Calculated properties

formula, system, theory, remark, upper-limit log10 k (k in s⁻¹) at 300 °C with 100 Pa of N2 as bath gas
gas-phase reaction NCCHO → HCO + CN, -, a collision-limit estimate on ωB97M-V//PBE0-D3(BJ) with Lindemann falloff, "not checked against measurements; unsure, as CCSD(T) disagrees", -26.7
gas-phase reaction AlH2(N(CH3)2) → AlH2(CH3NCH2) + H, -, a collision-limit estimate on r2SCAN-D4//PBE0-D3(BJ) with Lindemann falloff, not checked against measurements, -15.0
gas-phase reaction PhMe → cyclo[C(CH2)CHCHCHCHCH] + H, -, a collision-limit estimate on ωB97M(2)//PBE0-D3(BJ) with Lindemann falloff, not checked against measurements, -18.5
the gas-phase reaction Al(C2H5)2(hfac) → Al(C2H5)2 + hfac, hfac: hexafluoroacetylacetonate, a collision-limit estimate on r2SCAN-D4//PBE0-D3(BJ) with Lindemann falloff, not checked against measurements, -30.2
gas-phase reaction Cl2 → 2 Cl, -, a collision-limit estimate on ωB97M-V//PBE0-D3(BJ) with Lindemann falloff, not checked against measurements, -15.1
the gas-phase reaction CH2CNH → CH2CN + H, -, a collision-limit estimate on ωB97M(2)//PBE0-D3(BJ) with Lindemann falloff, not checked against measurements, -12.2
gas-phase reaction Zn(C2H5)(acac) → Zn(C2H5)(CH3) + CH3C(O)CHCO, acac: acetylacetonate, transition-state theory on ωB97M(2)//PBE0-D3(BJ) with Lindemann falloff, "the same calculation in ωB97M-V missed its lab check on main-group rates; a bond opens before this saddle, over an unknown barrier", -8.6
the gas-phase reaction OCHNCO → HCO + NCO, -, a collision-limit estimate on PBE0-D3(BJ) with Lindemann falloff, not checked against measurements, -19.8
gas-phase reaction TiCpCl3 → TiCpCl2 + Cl, -, a collision-limit estimate on CCSD(T)//PBE0-D3(BJ) with Lindemann falloff, not checked against measurements, -15.4
gas-phase reaction CF3CHO → CF3 + HCO, -, a collision-limit estimate on CCSD(T)//PBE0-D3(BJ) with Lindemann falloff, not checked against measurements, -13.6
gas-phase reaction cyclo[C(CO)CHCHCHCH] → cyclo[CCHCHCHCH] + CO, -, a collision-limit estimate on ωB97M-V//PBE0-D3(BJ) with Lindemann falloff, not checked against measurements; spin-contaminated, -11.1
gas-phase reaction AlH(CH3)Br → AlH(CH3) + Br, -, a collision-limit estimate on CCSD(T)//PBE0-D3(BJ) with Lindemann falloff, not checked against measurements, -23.6